GGA-PBE run on trigonal PtRuCs₄F₁₂ (space group P3̄m1) finished: volume = 20.3 Å^3/atom
HSE run on trigonal PbSi₅C₆ (space group P3m1), (0001) in-plane biaxial strain of -3.6% finished: calculated bandgap energy = 0.19 eV
GGA-PBEsol run on CsCl-type LiPd, (001) in-plane biaxial strain of +1% (remark: without LO-TO splitting) finished: highest optical phonon frequency at Γ = 396 1/cm
PET-OMAD-S+D3(BJ) (machine-learned potential) run on Cd2SeTe (space group R3m) finished: volume = 30.0 Å^3/atom
DFT-LDA run on monoclinic Sb₂AlP₂As (space group Cm) (remark: doubtful: it includes the strain energy of another functional's geometry) finished: formation energy per atom = 0.04 eV per atom
MACE-MPA-0 (machine-learned potential) run on Ba2TiPbO6 (space group P4/mmm), at 5 GPa finished: volume = 14.2 Å^3/atom
GGA-PBE run on tetragonal NbTiC₂ (space group P4/mmm), external pressure of 3 GPa finished: volumetric change = -1.053 %
r²SCAN run on trigonal Mn₆O (space group P3̄1m), uniaxial [0001] strain of +1.5% finished: volume = 10.0 Å^3/atom
r²SCAN run on tetragonal SnTiSr₂O₆ (space group I4/m) (remark: doubtful: it includes the strain energy of another functional's geometry) finished: formation energy per atom = -2.99 eV per atom
r²SCAN run on trigonal AlInYN₃ (space group P3m1), (0001) in-plane biaxial strain of -3% (remark: doubtful) finished: harmonic average of the effective mass of holes over crystal directions = 0.649 m0
GGA-PBEsol run on orthorhombic Sc₃BAl₂N₆ (space group Amm2) finished: formation energy per atom = -1.24 eV per atom
r²SCAN run on Hf3Nb2S10 (space group I4/mmm) finished: formation energy per atom = -1.11 eV per atom